Computed values

## the aqueous cleavage of the Si-N bond of Si(OSiH3)3-NHSiH3 (a cluster model of silicon oxynitride) by water (helped by H3PO4), 3 further explicit waters, etchant at 1 mol/L, associative path
B3LYP-D4/C-PCM results
remark: this method missed its lab check; ωB97M-V's Si-N barriers are far below those from measured etch rates
Gibbs energy rise at 25 °C (between the two points that set ωB97M-V's barrier): 60.0 kJ/mol

## aqueous cleavage of the Si-O bond of Si(CH=CH2)(OH)2-OSiH3 (a cluster model of a low-k film or a silane's monolayer) by HF2⁻, microsolvated by 3 extra waters, 1 mol/L etchant, associative route
B3LYP-D4/C-PCM results
remark: this method missed its lab check
Gibbs energy rise at 25 °C (between the two points that set ωB97M-V's barrier): 63.9 kJ/mol

## aqueous-phase reaction of HF with SiH(OH)₂-SiH₃ (Si cluster model) that breaks the Si-Si bond, microsolvated by 3 extra waters, 1 mol/L etchant, associative route
B3LYP-D4/C-PCM results
remark: this method missed its lab check
Gibbs energy rise at 25 °C (between the two points that set ωB97M-V's barrier): 85.0 kJ/mol

## aqueous cleavage of the Si-O bond of Si(CH3)-O at a corner of the cage Si4O6, whose other corners bear H (a cluster model of a low-k organosilicate) by HF with H3O⁺, associative route in 1 M pre-associated etchant with 3 extra explicit solvent waters
B3LYP-D4/C-PCM results
remark: this method missed its lab check
Gibbs energy rise at 25 °C (between the two points that set ωB97M-V's barrier): 70.1 kJ/mol

## aqueous cleavage of the Si-O bond of Si(CH3)2-O in the ring Si(CH3)2O(SiH2O)2 (a cluster model of a low-k organosilicate) by water (helped by H3PO4), extra explicit H2O: 3, etchant: 1 mol/L, pathway: direct, no adduct
B3LYP-D4/C-PCM results
remark: this method missed its lab check
Gibbs energy rise at 25 °C (between the two points that set ωB97M-V's barrier): 94.1 kJ/mol

## Ge-Ge bond cleavage in Ge(GeH₃)₂(OH)-GeH₃ (a cluster model of germanium) by OH⁻ in aqueous solution, microsolvated by 3 extra waters, 1 mol/L etchant, associative route
B3LYP-D4/C-PCM results
remark: this method missed its lab check; ωB97M-V's barriers for Ge and SiGe are far above those from measured etch rates
Gibbs energy rise at 25 °C (between the two points that set ωB97M-V's barrier): 90.3 kJ/mol

## aqueous cleavage of the Si-O bond of Si(C3H7)(OH)2-OSiH3 (a cluster model of a low-k film or a silane's monolayer) by OH⁻, microsolvated by 3 extra waters, 1 mol/L etchant, associative route
B3LYP-D4/C-PCM results
remark: this method missed its lab check
Gibbs energy rise at 25 °C (between the two points that set ωB97M-V's barrier): 76.4 kJ/mol

## wet-etch step in which aqueous HF breaks the In-N bond of [In(OH)₃-NH₂]⁻ (model cluster for InN at high pH), 3 extra explicit H2O, [etchant] = 1 M, incoming ligand coordinates to the metal first
B3LYP-D4/C-PCM results
remark: this method missed its lab check; the metal has fewer neighbors than in many solids, so may react far more easily than its film; the metal may hold too few waters; ωB97M-V's barriers on metals are below measured ones
Gibbs energy rise at 25 °C (between the two points that set ωB97M-V's barrier): 37.8 kJ/mol

## the aqueous cleavage of the Si-O bond of Si(OCH3)2(CH2CH2CH3)-OCH3 by OH⁻, 3 further explicit waters, etchant at 1 mol/L, associative path
B3LYP-D4/C-PCM results
remark: this method missed its lab check
Gibbs energy rise at 25 °C (between the two points that set ωB97M-V's barrier): 82.5 kJ/mol

## Ti–O bond cleavage in Ti(OH)₃-OTi(OH)₃ (a cluster model of TiO₂) by HF₂⁻ in aqueous solution, 3 extra explicit H2O, [etchant] = 1 M, incoming ligand coordinates to the metal first
B3LYP-D4/C-PCM results
remark: this method missed its lab check; the metal has fewer neighbors than in many solids, so may react far more easily than its film; the metal may hold too few waters; ωB97M-V's barriers on metals are below measured ones; forms with a further bridge, which can be much lower, were left out
Gibbs energy rise at 25 °C (between the two points that set ωB97M-V's barrier): 38.0 kJ/mol

## aqueous oxidation of the Si-C bond of Si(OSiH3)3-CH3 (a cluster model of a low-k organosilicate) by H2O2 with F⁻, nonconcerted oxidation, 3 additional explicit H₂O, 1 M preformed etchant complex
B3LYP-D4/C-PCM results
remark: this method missed its lab check
Gibbs energy rise at 25 °C (between the two points that set ωB97M-V's barrier): 144.7 kJ/mol

## the aqueous cleavage of the Ti-N bond of Ti(OH)3-NHTi(OH)3 (a cluster model of the oxidised surface of a nitride of Ti) by F⁻, 3 further explicit waters, etchant at 1 mol/L, a path on which the metal first binds the new group
B3LYP-D4/C-PCM results
remark: this method missed its lab check; the metal has fewer neighbors than in many solids, so may react far more easily than its film; the metal may hold too few waters; ωB97M-V's barriers on metals are below measured ones; forms with a further bridge, which can be much lower, were left out
Gibbs energy rise at 25 °C (between the two points that set ωB97M-V's barrier): 25.4 kJ/mol

## aqueous cleavage of the Si-Ge bond of Si(OSiH3)(GeH3)2-GeH3 (a cluster model of SiGe under its native oxide) by F⁻, microsolvated by 3 extra waters, 1 mol/L etchant, associative route
B3LYP-D4/C-PCM results
remark: this method missed its lab check; ωB97M-V's barriers for Ge and SiGe are far above those from measured etch rates
Gibbs energy rise at 25 °C (between the two points that set ωB97M-V's barrier): 77.5 kJ/mol

## Ge-H bond oxidation by aqueous HO₂⁻ (SiGe cluster model GeH₂(SiH₃)-H), one-step oxidation, [etchant] = 1 M, 3 extra explicit H2O
B3LYP-D4/C-PCM results
remark: this method missed its lab check; B3LYP-D4 and ωB97M-V disagree, so the saddle may be misplaced; ωB97M-V's barriers for Ge and SiGe are far above those from measured etch rates
Gibbs energy rise at 25 °C (between the two points that set ωB97M-V's barrier): 107.0 kJ/mol

## the aqueous cleavage of the Si-O bond of Si(OSiH3)F2-OSiH3 (a cluster model of SiO2) by NH3, 3 further explicit waters, etchant at 1 mol/L, associative path
B3LYP-D4/C-PCM results
remark: this method missed its lab check
Gibbs energy rise at 25 °C (between the two points that set ωB97M-V's barrier): 66.6 kJ/mol

## Si-Si bond-breaking attack of OH⁻(aq) on the SiH(SiH₃)₂-SiH₃ cluster model of silicon, microsolvated by 3 extra waters, 1 mol/L etchant, associative route
B3LYP-D4/C-PCM results
remark: this method missed its lab check
Gibbs energy rise at 25 °C (between the two points that set ωB97M-V's barrier): 86.5 kJ/mol